Calculated properties

Ba2SrCaTe4 in P2/m, As substituting for Te (next to 3 Ba, 2 Ca and 1 Sr), 6.25% As by HSE06 hybrid DFT -> unit-cell edge length a 8.333 angstrom, b 4.800 angstrom, cell length c 8.251 angstrom, mean dopant–neighbour distance over the 6 closest atoms 3.333 angstrom, change in average atomic volume -0.723 %
InNaGe2O6 pyroxene, neutral oxygen monovacancy (V(O)) (2-fold site), 40-atom cell, from the pure elements by HSE06 hybrid DFT -> E_form 3.76 eV
tetragonal Ir2LaGeSi in I4mm, #107 by r2SCAN meta-GGA -> electronic density of states near the Fermi level (within about 0.4 eV) 0.354 states/eV per atom
tetragonal AlMg2Ca3 in P4/mmm, #123, (1 1 0) face, 8.1 Å film by r2SCAN meta-GGA -> avg. NN distance r_NN 3.291 angstrom, z_max − z_min of the slab's atomic positions 5.573 angstrom, minimum nearest-neighbour distance 3.209 angstrom
rhombohedral AlCu3Ni in R3m, #160, (11-20) face, 9.1 Å film by DFT (PBEsol) -> electronic density of states near the Fermi level (within about 0.2 eV) 0.586 states/eV per atom, largest local spin magnetic moment μ_spin 0.275 μ_B
CoNi2 in Immm, neutral Ni vacancy, 27-atom cell, Ni-rich by DFT (PBEsol) -> E_form 1.95 eV
K3YB2O6 in Pnnm, P substituting for O (site 2 of 2), 1 in 24 by r2SCAN meta-GGA -> calculated largest E_g near the Fermi energy 1.598 eV, calculated E_LUMO − E_HOMO 1.568 eV
orthorhombic BiPO4 in Cmcm, #63, (1 0 0) face, 10.5 Å film by TM -> valence band maximum below the vacuum level 7.29 eV